| compound | case | method | ZPE correction to the activation energy from the adsorbed state [eV] | zero-point energy correction to the transition-state energy, relative to the separated reactants [eV] | ΔZPE of adsorption before reaction [eV] | ZPE(product) − ZPE(separated reactants) [eV] |
|---|---|---|---|---|---|---|
| Ge(111) with one Br bonded to every outermost Ge atom | etch step (*Ge)3GeBr + H2O(g) → (*Ge)2GeBr(OH) + *GeH (H2O breaking the Ge-Ge back bond), 1.25 nm² surface cell | r2SCAN+rVV10 | -0.10 | -0.06 | 0.04 | -0.01 |